DFT results

## Ag<sub>2</sub>Au<sub>2</sub>In in #15
r²SCAN results
absorption of a small sphere in water (400 to 700 nm): 24 μm²/μm³
absorption of a small sphere in water (700 to 1350 nm): 1.7 μm²/μm³

## Mg5Sb4 in Cmce
r²SCAN results
plasma frequency: 1.56 eV
rms Fermi velocity: 3.29 ×10⁵ m/s
resistivity times mean free path: 73.7 ×10⁻¹⁶ Ω m²
lowest plasma frequency: 1.17 eV
highest plasma frequency: 1.75 eV
resistivity times mean free path along best axis: 60.4 ×10⁻¹⁶ Ω m²

## Li<sub>2</sub>CaLuF<sub>8</sub> in #82
r²SCAN results
field gradient Vzz (Ca): -1.41 ×10²¹ V/m²
field gradient's asymmetry (Ca): 0.00
quadrupole coupling size (Ca): 1.39 MHz
highest NQR line (Ca): 0.297 MHz
field gradient Vzz (Lu): -8.94 ×10²¹ V/m²
field gradient's asymmetry (Lu): 0.00

## Sr<sub>3</sub>SbSe<sub>4</sub> in #139
r2SCAN+rVV10 results
states at the Fermi level per eV per atom of its element (Sr 4d): 0.006
states at the Fermi level per eV per atom of its element (Sb 5s): 0.017
states at the Fermi level per eV per atom of its element (Sb 5p): 0.58
states at the Fermi level per eV per atom of its element (Se 4p): 0.048